Computed values

crystal; space group; case; theory; bulk modulus [GPa]
CoAlSn; Pnma; -; PET-OMat-S (machine-learned potential); 98
hexagonal GaNiIrSc; P6_3mc, No. 186; -; PET-OMat-S (machine-learned potential); 135
InGa6As4Sb3; Cm; -; PET-OMat-S (machine-learned potential); 50
trigonal NaKFrAs; P-3m1, No. 164; -; HSE; 6
monoclinic InMg3Zn4La4; Pm, No. 6; -; PET-OMat-S (machine-learned potential); 44
trigonal ZnAu6La2; P-3m1, No. 164; -; PET-MAD-S 1.6 (machine-learned potential); 93
cubic ScCaRaPO6; F-43m, No. 216; -; PET-MAD-S 1.6 (machine-learned potential); 178
orthorhombic Pd2NdSrAs2; Imm2, No. 44; -; MACE-MPA-0 (machine-learned potential); 76
EuCo4P3; P4/mmm; on the lattice of EuCu4P3; r²SCAN; 43
trigonal Co4WTa; P-3m1, No. 164; -; GGA-PBEsol; 296
Ti2MoNi; P4/mmm; on the lattice of Ti2MoPd; EAM (force field); 108
Ta8Sn; I4/mmm; -; PET-OMat-S (machine-learned potential); 169
triclinic GaAl5Sb5As; P1, No. 1; -; GGA-PBEsol; 56
Na3VSSe3; R3m; -; HSE12s; 9
rhombohedral Al2In6Sb3As5; R3m, No. 160; -; PET-OMat-S (machine-learned potential); 46
monoclinic Na2H2Te; C2/c, No. 15; -; AM05; 19
triclinic InPS2Se2; P1, No. 1; -; GGA-PBEsol; 20
cubic CuZn3O; Pm-3m, No. 221; on the lattice of Ni3CuO; PET-OMat-S (machine-learned potential); 218
Zn2HgS2Te; Cm; on the lattice of Cd2HgS2Te; GGA-PBEsol; 27
trigonal Sn4CuInNi2; P-3m1, No. 164; -; GGA-PBEsol; 89
Sc4HfCd5; P4/mmm; -; GGA-PBEsol; 82
tetragonal Cr8NbTaHf2; P-4m2, No. 115; -; GGA-PBEsol; 230
tetragonal CuGdMg2; I4/mmm, No. 139; on the lattice of Mg2GdAg; GGA-PBEsol; 39
trigonal CV2; P-3m1, No. 164; -; SevenNet-0 (machine-learned potential); 212